DFT results

1. ordered Hf₀.₂₅Zr₀.₂₅Ti₀.₅O₂ (space group C222), +0.75% biaxial strain in the (001) plane: DFT-PBEsol average volume per atom 12.7 Å³/atom
2. NaNiSe2 (space group C2/c), +1% biaxial strain in the (001) plane: DFT-PBE average volume per atom 22.7 Å³/atom
3. SiSn (space group Pmm2): DFT (LDA) formation enthalpy 0.15 eV atom⁻¹
4. Fe₅B₂P (space group I4/mcm), +4.5% biaxial strain in the (001) plane, other dimensions held: DFT-PBEsol net spin moment 1.15 μB per atom [measured: unstrained Fe5B2P (tetragonal, I4/mcm): saturation moment per atom = 1.08 μB (extrapolated to 0 K)]
5. Cr₂P₂VO₈ (space group P2₁/c): DFT-r2SCAN net spin moment 0.00 μB per atom
6. ordered Ga₀.₇₅Al₀.₂₅As (space group Pm): GFN1-xTB (tight binding) average volume per atom 23.4 Å³/atom
7. LaLuF6 (space group P2/m): LAK formation enthalpy -4.50 eV atom⁻¹
8. TaOBr₃ (space group C2/m): DFT-HSE06 theoretical band gap 2.76 eV